According to r²SCAN, YCr₆P₄ (space group P-6m2, hexagonal) has a maximum sphere-projected spin moment of 2.87 μB. According to r2SCAN+U, BiMn₂SnO₆ (space group P1, triclinic) has a maximum sphere-projected spin moment of 4.12 μB.